First-principles data

C40 CrSi2 (P6222), -1% uniaxial strain along [11-20] | r2SCAN50 | calculated VBM–CBM gap: 4.08 eV; vs experimental value: unstrained CrSi2 (P6222): band gap = 0.34 eV (300 K, bulk sample)
TiSn3S6Se2 (C2, monoclinic), at 0.5 GPa | HSE06 hybrid DFT | calculated VBM–CBM gap: 0.92 eV
Sc6SnGeSe4 (C2/m, monoclinic), on the lattice of Sc6SnGeS4 | HSE06 hybrid DFT | calculated VBM–CBM gap: 0.00 eV
Na2AlH5 (P4/mmm, tetragonal) | DFT-LDA | calculated VBM–CBM gap: 1.42 eV
IrRu5 (Cmmm, orthorhombic), -3% biaxial strain in the (001) plane | TM | calculated VBM–CBM gap: 0.00 eV
scheelite lutetium vanadate, -3.6% biaxial strain in the (110) plane, other dimensions held | r2SCAN meta-GGA | calculated VBM–CBM gap: 2.84 eV; vs experimental value: unstrained LuVO4 (I41/amd): band gap = 3.8 eV (single crystal)
K2NaHfOF5 (I4mm, tetragonal) | DD-PBE0 | calculated VBM–CBM gap: 9.13 eV
LaF2I (R-3m), +1.5% biaxial strain in the (0001) plane | HSE06+D3 | calculated VBM–CBM gap: 4.91 eV
C4H4N2O3 (P-1, triclinic) | HSE06+D3 | calculated VBM–CBM gap: 3.81 eV
Ga6TeSe2S3 (P3m1, trigonal) | HSE12 | calculated VBM–CBM gap: 1.14 eV
PbSnMgTe3 (Imm2, orthorhombic), +2% biaxial strain in the (100) plane | SCAN0 | calculated VBM–CBM gap: 1.03 eV
LiZrCoSi (P4/nmm, tetragonal) | DFT (PBEsol) | calculated VBM–CBM gap: 0.00 eV